DFT results

We ran r2SCAN + spin-orbit coupling on holes in Ca2SrSbN (P4/mmm) (remark: The undoped crystal's own electrons and holes change the coefficient by 10 μV/K or more up to 10¹⁸ per cm³ at 600 K and up to 10¹⁹ at 900 K, and the second set's often at heavier doping and lower temperature too. Those values hang on the gap, and on giving electrons and holes the same relaxation time. r2SCAN usually makes a gap too narrow. HSE06 gives these bands a gap of 0.87 eV) and found that its 900 K Seebeck coefficient when doped to 1e+18 carriers per cubic centimeter is 74 uV/K, its 900 K Seebeck coefficient when doped to 1e+19 carriers per cubic centimeter is 319 uV/K, its 900 K Seebeck coefficient when doped to 1e+20 carriers per cubic centimeter is 181 uV/K and its 900 K Seebeck coefficient when doped to 1e+21 carriers per cubic centimeter is 87 uV/K.
When holes in wolframite-type indium vanadate is calculated with HSE06 + spin-orbit coupling, the 600 K Seebeck coefficient when doped to 1e+18 carriers per cubic centimeter is 728 uV/K, the 600 K Seebeck coefficient when doped to 1e+19 carriers per cubic centimeter is 530 uV/K, the 600 K Seebeck coefficient when doped to 1e+20 carriers per cubic centimeter is 335 uV/K and the 600 K Seebeck coefficient when doped to 1e+21 carriers per cubic centimeter is 156 uV/K.
We ran r2SCAN+rVV10 on BiAgBa (P6_3/mmc) and found that its (s11 + s12) at T = 0 K is 9.13 1/TPa, its elastic compliance constant s13 at T = 0 K is -3.93 1/TPa and its elastic compliance constant s33 at T = 0 K is 24.2 1/TPa.
When NaTi2(AsO4)3 (R-3c) is calculated with hybrid DFT (HSE06), the ε_inf is 3.36, the index of refraction is 1.83, the birefringence is 0.031, the reflectance R (hν < E_g) is 0.086 and the electronic polarizability volume is 26.6 Å³ per formula unit.
When In3PS3 (Pmn21) is calculated with r2SCAN and r2SCAN+rVV10, the ε_inf is 6.32, the ionic dielectric constant ε_ion is 5.04, the index of refraction is 2.51, the birefringence is 0.042, the reflectance R (hν < E_g) is 0.185 and the electronic polarizability volume is 28.0 Å³ per formula unit.
When RuMgO4 (P2/c) (for T = 300 K) is calculated with DFT (r2SCAN), the median velocity of phonons carrying heat along the best-conducting direction is 2.8 km/s and the median phonon lifetime (heat-carrying modes, κ_max direction) is 5.8 ps.
When holes in NASICON sodium zirconium phosphate is calculated with HSE06 + spin-orbit coupling, the 900 K Seebeck coefficient when doped to 1e+18 carriers per cubic centimeter is 729 uV/K, the 900 K Seebeck coefficient when doped to 1e+19 carriers per cubic centimeter is 531 uV/K, the 900 K Seebeck coefficient when doped to 1e+20 carriers per cubic centimeter is 333 uV/K and the 900 K Seebeck coefficient when doped to 1e+21 carriers per cubic centimeter is 140 uV/K.
We ran HSE06 + spin-orbit coupling on Rb2LiAlBi2 (Ibam) and found that its n_i at room temperature is 7e+13 per cm³, its n_i at 600 K is 5.5e+16 per cm³ and its n_i at 900 K is 1.1e+18 per cm³.
When Sc2S3 (scandium(III) sulfide) (Fddd) is calculated with DFT (r2SCAN), the mass-specific isochoric heat capacity at 298 K is 0.600 J/g·K.
When NbCo3Ba4O12 (P1) is calculated with r2SCAN+U, the vibrational Helmholtz energy A_vib at 50 K is 62 meV per atom, the vibrational Helmholtz energy A_vib at 100 K is 60 meV per atom, the vibrational Helmholtz energy A_vib at 200 K is 50 meV per atom, the vibrational Helmholtz energy A_vib at 298 K is 32 meV per atom, the vibrational Helmholtz energy A_vib at 600 K is -60 meV per atom and the vibrational Helmholtz energy A_vib at 1000 K is -237 meV per atom.
We ran hybrid DFT (HSE06) on orthorhombic strontium plumbate (Pnma) and found that its ε_inf is 5.13, its index of refraction is 2.27, its birefringence is 0.023, its reflectance R (hν < E_g) is 0.150 and its electronic polarizability volume is 10.2 Å³ per formula unit.
We ran HSE06 + spin-orbit coupling on electrons in the conduction band of GaAgSeS (Cc) and found that its 900 K Seebeck coefficient when doped to 1e+18 carriers per cubic centimeter is -404 uV/K, its 900 K Seebeck coefficient when doped to 1e+19 carriers per cubic centimeter is -215 uV/K and its 900 K Seebeck coefficient when doped to 1e+20 carriers per cubic centimeter is -76 uV/K.
When Y2Se3 (Fddd) is calculated with r2SCAN + spin-orbit coupling, the n_i at 900 K is 7.3e+15 per cm³.
When electrons in the conduction band of Ag2S (silver sulfide) (Cmcm) is calculated with r2SCAN + spin-orbit coupling, the (S²σ/τ)_max at room temperature is 9.9 ×10¹⁰ W/(m K² s), the (S²σ/τ)_max at T = 600 K is 35 ×10¹⁰ W/(m K² s) and the (S²σ/τ)_max at T = 900 K is 68 ×10¹⁰ W/(m K² s).
We ran r2SCAN+rVV10 on GaNaK2P2 (Ibam) (for T = 300 K) and found that its phonon thermal conductivity along the a axis is 2.5 W m⁻¹ K⁻¹, its lattice thermal conductivity along the b axis is 1.7 W m⁻¹ K⁻¹ and its LTC along the c-axis is 3.6 W m⁻¹ K⁻¹.
When GaPTeSe3 (P1) is calculated with r2SCAN+rVV10 and r2SCAN, the average ħω_LO is 21 meV.